First-principles data

r2SCAN+rVV10 gives the tetragonal La2O2Te(103)/NaCl-type TbN(100) interface an interfacial work of separation of 0.953 J m-2, a shortest interatomic distance across the interface of 2.29 Å and an interface dipole of 0.236 eV.
r2SCAN+rVV10 gives the tetragonal Ti5Si4(001)/fcc Cu(100) interface, fit 3 an interfacial work of separation of 3.34 J m-2, a shortest interatomic distance across the interface of 2.25 Å and a junction contact potential of -1.08 eV.
r2SCAN+rVV10 predicts that the body-centered cubic Na(111)/trigonal Ti3O(0001) interface has an interfacial work of separation of 1.29 J m-2, a shortest interatomic distance across the interface of 3.02 Å and a junction contact potential of -2.03 eV.
r2SCAN+rVV10 predicts that the cubic SrTe(100)/tetragonal CuGaSe2(110) interface has an interfacial work of separation of 0.382 J m-2, a shortest interatomic distance across the interface of 2.68 Å and an interface dipole of -1.21 eV.
r2SCAN+rVV10 predicts that the cuprite Cu2O(110)/tetragonal PbClF(001) interface has an interfacial work of separation of 0.682 J m-2, a shortest interatomic distance across the interface of 2.18 Å and an interface dipole of 0.470 eV.
r2SCAN+rVV10 gives the tetragonal Cs2HgO2(001)/cubic SrSe(100) interface an interfacial work of separation of 0.507 J m-2, a shortest interatomic distance across the interface of 2.68 Å and an interface dipole of -3.55 eV.
r2SCAN+rVV10 gives Fm-3m NiSi2(110) on Pnma Ca3AsN(100) (remark: this method failed a lab check: work of separation) an interfacial work of separation of 0.981 J m-2.
r2SCAN+rVV10 gives the trigonal CaMg2N2(0001)/trigonal CaZn2P2(0001) interface an interfacial work of separation of 0.853 J m-2, a shortest interatomic distance across the interface of 2.04 Å and an interface dipole of -1.26 eV.